When monoclinic S3Cl2 (No. 14) is calculated with r²SCAN+D3(BJ), the density ρ is 2.372 g cm⁻³, the mean nearest-neighbour distance is 2.095 Å, the a-axis lattice constant is 6.812 Å, the lattice parameter b is 7.459 Å, the lattice constant c is 10.46 Å and the β angle of the conventional unit cell is 118.3 deg.
We ran DFT (PBE) on rhombohedral NaLiTa2O6 (No. 155) (+1.5% [1-100] uniaxial strain) and found that its a-axis lattice constant is 5.458 Å, its lattice constant c is 13.69 Å, its density ρ is 6.937 g cm⁻³, its mean nearest-neighbour distance is 2.038 Å, its distance from oxygen to the closest atom in its first coordination shell is 1.981 Å and its longest O bond length in the first coordination shell is 2.187 Å.
We ran DFT (PBE) on monoclinic Nb3AsP2 (No. 8) (Cm ordering, 42% unlike pairs) and found that its density of states N(E) averaged over approximately E_F ± 0.4 eV is 0.315 states/eV per atom.
We ran DFT (PBE) on tetragonal Mg2HfZrO6 (No. 123) (remark: doubtful: it includes the strain energy of another functional's geometry) and found that its heat of formation is -2.60 eV per atom.